DFT results

Cs3 Cu1 F4 Mg1 S1 (P2$_1$/m, monoclinic) by r2SCAN => G 7 GPa, elastic modulus (E) 18 GPa
Ca$_{3}$N$_{26}$ (P-1) by r2SCAN => G 6 GPa, elastic modulus (E) 16 GPa
Al$_{5}$MnEr$_{6}$O$_{18}$ (P-1) by r2SCAN => G 114 GPa, elastic modulus (E) 291 GPa
Zr$_{15}$GeO$_{32}$ (P1) by r2SCAN => G 86 GPa, elastic modulus (E) 227 GPa
Ir$_{9}$LaRb$_{10}$O$_{30}$ (R-3m) by r2SCAN => G 15 GPa, elastic modulus (E) 41 GPa
Sc$_{5}$Ca$_{2}$O$_{9}$ (C2/m) by r2SCAN => G 91 GPa, elastic modulus (E) 232 GPa
Pr$_{2}$SeS$_{2}$ (Pnma) by r2SCAN+rVV10 => G 40 GPa, elastic modulus (E) 102 GPa
Ti$_{2}$MnO$_{6}$ (Pbcn) by r2SCAN => G 110 GPa, elastic modulus (E) 285 GPa